First-principles data

DFT-r2SCAN gives an O atom (bonded to 3 Ga; 3.15 Å from the defect) at an O vacancy (charge +2; the missing O was bonded to 4 Ga; nearest metals Ga at 1.9 Å, Ga at 2.1 Å, Ga at 2.2 Å, Ga at 2.4 Å and Ga at 3.6 Å) in amorphous Ga-Zn oxide (Ga:Zn = 5:1) (remark: such values missed their lab check; a learned potential made the glass) a ¹⁷O NMR quadrupolar coupling parameter C_Q of 5.22 MHz and a quadrupolar asymmetry of 0.65.
HSEsol predicts that magnesium incorporated on the aluminum sublattice in θ-Al$_{2}$O$_{3}$ (most favourable atomic arrangement for each defect charge) (remark: not checked against measurements) has a transition level ε(+1/0) measured from the VBM of 0.11 eV, a linear pressure coefficient of ε(+1/0) − E$_{VBM}$ of -7 meV/GPa and a pressure dependence of the (+1/0) level depth below E$_{C}$, d(E$_{C}$ − E$_{T}$)/dP of 52 meV/GPa.
B2GP-PLYP-D3(BJ)//ωB97X-D3(BJ) predicts that the gas-phase dissociation TiF2(NH2) → TiF2 + NH2 (remark: not checked against measurements) has a 0 K bond dissociation energy of 4.08 eV.
r2SCAN+rVV10 predicts that the band of the rock of CH3 bonded to Si (the highest in wavenumber of 3 such; 3 modes per cell) at the reacting site after the step O-H* + SiMe3(NMe2) → O-SiMe3* + HNMe2 on dried amorphous SiO$_{2}$ slab with a free OH coverage of 1.4 per nm² and strained Si exposed at the surface (computational cell 1.5 nm² in area) (remark: such values missed their lab check in r2SCAN+rVV10; one small patch, and a learned potential made the glass; the product may have lower forms) has a lowest harmonic normal-mode frequency within the band of 862 1/cm and a highest harmonic normal-mode frequency within the band of 879 1/cm.